Relaxed structures from a DFT study of the reaction RuCp2 → Ru(C5H5)* + C5H5* (dissociative adsorption) on bare Mo(110)

They can include metastable forms and reference structures, such as a clean host or a free molecule. Learned potentials proposed many of the starting structures, and made any amorphous part.

A slab (C10H10Mo64Ru), relaxed in r2SCAN+rVV10 with the first 32 atoms held:
85
Lattice="10.8912 0 0 -3.6304 10.2683 0 0 0 27.5" pbc="T T F"
Mo 0.908 1.284 6
Mo 3.63 1.284 6
Mo 6.353 1.284 6
Mo 9.076 1.284 6
Mo 0 3.851 6
Mo 2.723 3.851 6
Mo 5.446 3.851 6
Mo 8.168 3.851 6
Mo -0.908 6.418 6
Mo 1.815 6.418 6
Mo 4.538 6.418 6
Mo 7.261 6.418 6
Mo -1.815 8.985 6
Mo 0.908 8.985 6
Mo 3.63 8.985 6
Mo 6.353 8.985 6
Mo 0 0 8.223
Mo 2.723 0 8.223
Mo 5.446 0 8.223
Mo 8.168 0 8.223
Mo -0.908 2.567 8.223
Mo 1.815 2.567 8.223
Mo 4.538 2.567 8.223
Mo 7.261 2.567 8.223
Mo -1.815 5.134 8.223
Mo 0.908 5.134 8.223
Mo 3.63 5.134 8.223
Mo 6.353 5.134 8.223
Mo -2.723 7.701 8.223
Mo 0 7.701 8.223
Mo 2.723 7.701 8.223
Mo 5.446 7.701 8.223
Mo 0.895 1.294 10.426
Mo 6.339 1.295 10.444
Mo 9.066 1.267 10.444
Mo -0.899 6.415 10.442
Mo 4.554 6.441 10.43
Mo 7.273 6.41 10.449
Mo 0.907 8.986 10.436
Mo 6.341 8.976 10.437
Mo 3.613 1.297 10.475
Mo 0.017 3.842 10.477
Mo 8.187 3.843 10.454
Mo 2.73 3.863 10.469
Mo 5.437 3.856 10.456
Mo 1.823 6.415 10.462
Mo -1.825 8.989 10.459
Mo 3.616 8.996 10.456
Mo 5.455 7.711 12.534
Mo 5.423 0.033 12.592
Mo 8.118 0.005 12.574
Mo 7.229 2.587 12.567
Mo -1.786 5.142 12.586
Mo 0.906 5.139 12.64
Mo 6.345 5.132 12.568
Mo 3.66 5.175 12.638
Mo -2.71 7.664 12.574
Mo 0.011 7.694 12.58
Mo 2.713 7.712 12.563
Mo -0.875 10.211 12.597
Mo 10.885 0.007 12.653
Mo 9.927 2.549 12.708
Mo 1.815 2.553 12.736
Mo 4.508 2.567 12.665
C 1.446 0.714 14.443
Ru 2.713 3.896 14.648
C 0.182 0.036 14.779
H 2.371 0.208 14.791
C 10.053 1.067 14.789
C -0.209 2.379 14.815
C 1.282 2.177 14.901
H 4.395 6.385 15.094
H 9.054 0.879 15.171
H 7.374 9.384 15.345
H -0.666 3.202 15.359
C 3.867 5.592 15.604
H 1.644 2.199 15.932
H 5.445 4.023 15.852
H 1.831 6.474 15.913
C 4.436 4.355 16.041
C 2.519 5.659 16.078
C 3.447 3.664 16.782
C 2.262 4.471 16.801
H 3.568 2.696 17.243
H 1.324 4.211 17.267

A slab (C10H10Mo64Ru), relaxed in r2SCAN+rVV10 with the first 32 atoms held:
85
Lattice="10.8912 0 0 -3.6304 10.2683 0 0 0 27.5" pbc="T T F"
Mo 0.908 1.284 6
Mo 3.63 1.284 6
Mo 6.353 1.284 6
Mo 9.076 1.284 6
Mo 0 3.851 6
Mo 2.723 3.851 6
Mo 5.446 3.851 6
Mo 8.168 3.851 6
Mo -0.908 6.418 6
Mo 1.815 6.418 6
Mo 4.538 6.418 6
Mo 7.261 6.418 6
Mo -1.815 8.985 6
Mo 0.908 8.985 6
Mo 3.63 8.985 6
Mo 6.353 8.985 6
Mo 0 0 8.223
Mo 2.723 0 8.223
Mo 5.446 0 8.223
Mo 8.168 0 8.223
Mo -0.908 2.567 8.223
Mo 1.815 2.567 8.223
Mo 4.538 2.567 8.223
Mo 7.261 2.567 8.223
Mo -1.815 5.134 8.223
Mo 0.908 5.134 8.223
Mo 3.63 5.134 8.223
Mo 6.353 5.134 8.223
Mo -2.723 7.701 8.223
Mo 0 7.701 8.223
Mo 2.723 7.701 8.223
Mo 5.446 7.701 8.223
Mo 0.899 1.277 10.439
Mo 6.354 1.283 10.445
Mo 8.167 3.85 10.441
Mo -0.902 6.414 10.45
Mo 4.542 6.428 10.439
Mo 0.907 8.986 10.44
Mo 3.624 1.29 10.459
Mo 9.077 1.288 10.458
Mo 0.009 3.848 10.464
Mo 2.721 3.852 10.455
Mo 5.437 3.854 10.459
Mo 1.821 6.41 10.464
Mo 7.26 6.416 10.453
Mo -1.814 8.986 10.453
Mo 3.627 8.982 10.458
Mo 6.354 8.984 10.464
Mo 5.441 0.002 12.598
Mo 8.169 -0.001 12.592
Mo 4.6 2.523 12.609
Mo 1.82 2.586 12.637
Mo 7.258 2.571 12.598
Mo 9.957 2.559 12.568
Mo 3.614 5.124 12.636
Mo 6.37 5.14 12.566
Mo 9.069 5.131 12.588
Mo 0.841 5.181 12.645
Mo 0 7.709 12.588
Mo 2.721 7.729 12.568
Mo 5.45 7.706 12.588
Mo 8.162 7.705 12.593
Mo -0.907 10.25 12.566
Mo 7.258 10.263 12.588
C 3.367 3.396 14.536
H 4.262 2.765 14.756
C 2.022 2.895 14.947
C 3.385 4.831 14.948
H 1.752 1.861 15.118
H 4.267 5.435 15.116
C 1.185 4.052 15.223
C 2.013 5.229 15.223
H 0.133 4.022 15.461
H 1.686 6.23 15.46
Ru 2.724 3.851 16.77
H 5.288 3.502 18.111
H 3.57 1.433 18.159
C 3.319 2.466 18.343
C 4.23 3.564 18.316
C 2.015 2.973 18.627
C 3.495 4.76 18.581
H 3.9 5.758 18.631
H 1.111 2.391 18.714
C 2.122 4.395 18.759
H 1.31 5.073 18.969

A slab (C10H10Mo64Ru), relaxed in r2SCAN+rVV10 with the first 32 atoms held:
85
Lattice="10.8912 0 0 -3.6304 10.2683 0 0 0 27.5" pbc="T T F"
Mo 0.908 1.284 6
Mo 3.63 1.284 6
Mo 6.353 1.284 6
Mo 9.076 1.284 6
Mo 0 3.851 6
Mo 2.723 3.851 6
Mo 5.446 3.851 6
Mo 8.168 3.851 6
Mo -0.908 6.418 6
Mo 1.815 6.418 6
Mo 4.538 6.418 6
Mo 7.261 6.418 6
Mo -1.815 8.985 6
Mo 0.908 8.985 6
Mo 3.63 8.985 6
Mo 6.353 8.985 6
Mo 0 0 8.223
Mo 2.723 0 8.223
Mo 5.446 0 8.223
Mo 8.168 0 8.223
Mo -0.908 2.567 8.223
Mo 1.815 2.567 8.223
Mo 4.538 2.567 8.223
Mo 7.261 2.567 8.223
Mo -1.815 5.134 8.223
Mo 0.908 5.134 8.223
Mo 3.63 5.134 8.223
Mo 6.353 5.134 8.223
Mo -2.723 7.701 8.223
Mo 0 7.701 8.223
Mo 2.723 7.701 8.223
Mo 5.446 7.701 8.223
Mo 5.457 3.846 10.446
Mo 0.014 3.861 10.44
Mo 2.733 3.851 10.436
Mo 8.193 3.854 10.444
Mo 1.831 6.436 10.423
Mo -1.821 8.988 10.442
Mo 0.892 8.969 10.433
Mo 0.897 1.293 10.459
Mo 3.617 1.29 10.463
Mo 6.346 1.285 10.471
Mo 9.062 1.283 10.456
Mo -0.907 6.424 10.453
Mo 4.544 6.413 10.454
Mo 7.273 6.406 10.469
Mo 3.626 8.986 10.463
Mo 6.355 8.984 10.459
Mo 4.505 2.596 12.644
Mo 7.247 2.577 12.639
Mo 0.907 5.121 12.581
Mo 3.671 5.114 12.566
Mo 6.353 5.147 12.58
Mo -2.712 7.687 12.594
Mo -0.022 7.72 12.558
Mo 2.723 7.675 12.567
Mo 5.43 7.725 12.596
Mo 1.784 10.224 12.629
Mo 4.523 10.243 12.641
Mo 7.245 10.226 12.564
Mo -0.932 10.254 12.568
Mo 9.983 2.542 12.664
Mo 1.829 2.609 12.693
Mo -1.775 5.143 12.681
Ru 6.28 1.285 14.43
C 1.066 4.022 14.647
C -0.165 4.875 14.639
C -1.308 3.948 14.737
C 0.605 2.629 14.763
C -0.822 2.609 14.916
H 8.608 4.247 15.11
H 1.224 1.83 15.162
H 1.929 4.356 15.213
H -0.166 5.79 15.222
H 9.491 1.793 15.322
H 3.868 0.681 16.168
H 2.228 9.148 16.245
C 4.918 0.902 16.279
C 2.337 10.219 16.321
C 5.494 2.202 16.393
H 4.956 3.137 16.401
H 8.174 0.206 16.536
C 7.197 0.658 16.454
C 6.901 2.049 16.529
H 7.616 2.844 16.671

A slab (C10H10Mo64Ru), relaxed in r2SCAN+rVV10 with the first 32 atoms held:
85
Lattice="10.8912 0 0 -3.6304 10.2683 0 0 0 27.5" pbc="T T F"
Mo 0.908 1.284 6
Mo 3.63 1.284 6
Mo 6.353 1.284 6
Mo 9.076 1.284 6
Mo 0 3.851 6
Mo 2.723 3.851 6
Mo 5.446 3.851 6
Mo 8.168 3.851 6
Mo -0.908 6.418 6
Mo 1.815 6.418 6
Mo 4.538 6.418 6
Mo 7.261 6.418 6
Mo -1.815 8.985 6
Mo 0.908 8.985 6
Mo 3.63 8.985 6
Mo 6.353 8.985 6
Mo 0 0 8.223
Mo 2.723 0 8.223
Mo 5.446 0 8.223
Mo 8.168 0 8.223
Mo -0.908 2.567 8.223
Mo 1.815 2.567 8.223
Mo 4.538 2.567 8.223
Mo 7.261 2.567 8.223
Mo -1.815 5.134 8.223
Mo 0.908 5.134 8.223
Mo 3.63 5.134 8.223
Mo 6.353 5.134 8.223
Mo -2.723 7.701 8.223
Mo 0 7.701 8.223
Mo 2.723 7.701 8.223
Mo 5.446 7.701 8.223
Mo 0.016 3.857 10.448
Mo 2.743 3.869 10.408
Mo -0.907 6.418 10.45
Mo 6.331 8.967 10.408
Mo 0.901 1.293 10.451
Mo 3.633 1.274 10.467
Mo 6.354 1.282 10.468
Mo 9.066 1.285 10.465
Mo 5.464 3.85 10.453
Mo 8.2 3.847 10.455
Mo 1.809 6.423 10.471
Mo 4.537 6.419 10.454
Mo 7.264 6.415 10.461
Mo -1.82 8.985 10.453
Mo 0.88 8.985 10.451
Mo 3.611 8.99 10.466
Mo 7.235 10.233 12.539
Mo 1.851 2.567 12.564
Mo 4.565 2.605 12.619
Mo -1.809 5.141 12.582
Mo 3.648 5.12 12.559
Mo 0.898 5.153 12.584
Mo 6.36 5.154 12.593
Mo -2.712 7.68 12.575
Mo -0.026 7.713 12.585
Mo 2.722 7.686 12.596
Mo 5.423 7.712 12.56
Mo 2.668 0.023 12.707
Mo 7.28 2.598 12.66
Mo 1.778 10.235 12.652
Mo 4.513 10.255 12.653
Mo -0.881 2.593 12.767
Ru 6.272 1.32 14.451
C 0.893 0.267 14.639
C 1.802 1.443 14.634
C 10.409 0.792 14.72
C 0.937 2.641 14.735
C -0.442 2.23 14.906
H 9.601 0.192 15.126
H 2.729 1.424 15.197
H 1.304 3.563 15.174
H -2.484 9.642 15.201
H 9.726 2.785 15.49
H 4.298 2.725 16.239
H 4.264 0.018 16.311
C 5.157 2.075 16.308
C 5.137 0.649 16.361
C 6.509 2.503 16.434
H 6.85 3.527 16.442
C 6.477 0.198 16.477
C 7.324 1.344 16.522
H 3.167 9.437 16.525
H 8.395 1.331 16.645

A slab (C10H10Mo64Ru), relaxed in r2SCAN+rVV10 with the first 32 atoms held:
85
Lattice="10.8912 0 0 -3.6304 10.2683 0 0 0 27.5" pbc="T T F"
Mo 0.908 1.284 6
Mo 3.63 1.284 6
Mo 6.353 1.284 6
Mo 9.076 1.284 6
Mo 0 3.851 6
Mo 2.723 3.851 6
Mo 5.446 3.851 6
Mo 8.168 3.851 6
Mo -0.908 6.418 6
Mo 1.815 6.418 6
Mo 4.538 6.418 6
Mo 7.261 6.418 6
Mo -1.815 8.985 6
Mo 0.908 8.985 6
Mo 3.63 8.985 6
Mo 6.353 8.985 6
Mo 0 0 8.223
Mo 2.723 0 8.223
Mo 5.446 0 8.223
Mo 8.168 0 8.223
Mo -0.908 2.567 8.223
Mo 1.815 2.567 8.223
Mo 4.538 2.567 8.223
Mo 7.261 2.567 8.223
Mo -1.815 5.134 8.223
Mo 0.908 5.134 8.223
Mo 3.63 5.134 8.223
Mo 6.353 5.134 8.223
Mo -2.723 7.701 8.223
Mo 0 7.701 8.223
Mo 2.723 7.701 8.223
Mo 5.446 7.701 8.223
Mo 0.916 1.295 10.438
Mo 8.192 3.849 10.445
Mo 0.008 3.86 10.447
Mo 2.74 3.865 10.411
Mo -0.909 6.419 10.441
Mo 0.882 8.981 10.439
Mo 6.344 8.98 10.436
Mo 3.645 1.279 10.452
Mo 6.354 1.281 10.459
Mo 9.083 1.284 10.475
Mo 5.461 3.848 10.462
Mo 1.812 6.418 10.465
Mo 4.541 6.421 10.456
Mo 7.265 6.413 10.467
Mo -1.835 8.991 10.463
Mo 3.613 8.983 10.457
Mo 1.833 2.553 12.573
Mo 4.572 2.589 12.618
Mo -1.803 5.125 12.581
Mo 3.643 5.109 12.566
Mo 0.894 5.154 12.568
Mo 6.35 5.151 12.596
Mo -0.014 7.686 12.572
Mo 2.72 7.674 12.59
Mo 5.419 7.703 12.571
Mo 8.171 7.658 12.564
Mo 1.775 10.227 12.641
Mo 4.494 10.23 12.618
Mo 2.692 0.018 12.676
Mo -0.865 2.59 12.675
Mo 7.278 2.586 12.656
Mo 7.215 10.245 12.685
Ru 6.34 1.25 14.444
C 1.969 1.425 14.629
C 0.779 2.327 14.624
C -0.402 1.449 14.72
C 1.454 0.049 14.757
C 0.026 0.091 14.927
H 9.52 1.796 15.068
H 2.854 1.729 15.176
H 0.815 3.244 15.204
H -1.588 9.5 15.164
H 6.698 9.581 15.389
H 2.683 9.126 16.33
H 4.119 0.394 16.362
C 5.137 0.751 16.381
C 7.432 0.791 16.426
C 5.553 2.115 16.43
C 2.664 10.204 16.376
H 8.458 0.464 16.477
C 6.974 2.138 16.486
H 4.907 2.978 16.456
H 7.589 3.022 16.547
